DFT results

DFT (r2SCAN) run on BiGa₅Ba₅ in P6̄m2, hexagonal finished: shear modulus = 22 GPa, Young's modulus = 53 GPa